rVV10 run on Sn3S3Se2Te [Cm], sheet, 1 layer finished: enthalpy of formation = -0.22 eV per atom
HSE06 run on Sn2Te3 [R-3m], 2D sheet, number of layers: 2 finished: vacuum work function = 4.90 eV
PET-OMat-S (machine-learned potential) run on ScPtPd6 [P4/mmm], neutral Pd-on-Pt antisite, 32-atom cell, from the pure elements finished: defect formation enthalpy ΔH_f = 0.01 eV
PBEsol+DMFT run on cubic perovskite BaMoO3, scandium incorporated on the barium sublattice (Sc_{Ba}), 25% Sc substitution finished: maximum PM-phase persistent d-shell moment = 0.715 μB, maximum instantaneous local moment of a d shell = 1.845 μB